First-principles data

Q: What does rVV10 give for Bi3Sb3O3AsS5 (space group Cm, monoclinic) (dopants far apart) (remark: doubtful: the cells may differ in a second way, such as a distortion that only some of them made, so their differences needn't come from the stated change)?
A: The defect pairing energy (negative when pairing is favourable) is 0.746 eV.